Calculated properties

[r2SCAN+rVV10] bare W(110) slab, reaction [C5H7O2]* + MoO2Cl2 → Cl* + [C5H7O2]MoO2Cl* at a full inhibitor layer of acetylacetone (enol) (bound by Hacac → C5H7O2* + ½ H2; 2.7 per nm²), 1.48 nm² supercell (remark: not checked against measurements; an unconfirmed saddle; the top may be a constrained point on the way into the layer): transition-state energy referenced to the reactants at infinite separation = 0.25 eV, surface reaction barrier starting from the adsorbed state = 0.89 eV
[RPBE//r2SCAN+rVV10] noncrystalline SiO2 surface with 4.1 OH per 100 Å², etch step (*O)SiCl3 + HCl(g) + H2O(g) → *OH + H2O(g) + SiCl4(g) (HCl breaking the last Si-O back bond, with H2O as the proton's relay; once the site has reacted with 2 HCl), site: Si, initial bonds: O 1.61 Å, Cl 2.01 Å, Cl 2.03 Å, Cl 2.04 Å, bond broken: 1.61 Å, cell area: 1.45 nm² (remark: r2SCAN+rVV10 missed its lab check on barriers; one patch of a glass that a learned potential made; one site of one small amorphous model; the surface is metastable, as it has a lower form): ΔE‡ measured from the separated reactants = 1.28 eV, activation energy of the reverse reaction starting from the adsorbed products = 1.16 eV
[optB88-vdW//r2SCAN+rVV10] bare Cu(111) slab, reaction Hf(NEtMe)4 → C12H31HfN4* + H* (by C-H scission; Hf(NEtMe)4 = tetrakis(ethylmethylamido)hafnium) at a full inhibitor layer of acetylacetone (enol) (bound by Hacac → C5H7O2* + ½ H2; 2.7 per nm²), less one molecule per cell,, 1.48 nm² supercell (remark: not checked against measurements; from a constrained structure, not a true saddle; the inhibitors move aside, over an unknown barrier): transition-state energy referenced to the reactants at infinite separation = -0.27 eV, surface reaction barrier starting from the adsorbed state = 1.17 eV, transition-state energy difference between the inhibited and uninhibited surfaces (inhibited − uninhibited, each at its best site) = 0.66 eV
[rev-vdW-DF2//r2SCAN+rVV10] non-crystalline Al2O3 with 7.2 surface OH groups per square nanometer, reaction O-H* + MoCl5 → O-MoCl4* + HCl at a full inhibitor layer of butyltrihydroxysilane (bound by Si(nBu)(OH)3 + OH* → SiC4H11O3* + H2O; 3.6 per nm²), less one molecule per cell,, 1.11 nm² supercell (remark: not checked against measurements; an unconfirmed saddle; one patch of a glass that a learned potential made; the reference layer relaxed to a lower form; the slab has a lower form): transition-state energy referenced to the reactants at infinite separation = -0.82 eV, surface reaction barrier starting from the adsorbed state = 0.23 eV, transition-state energy difference between the inhibited and uninhibited surfaces (inhibited − uninhibited, each at its best site) = 0.19 eV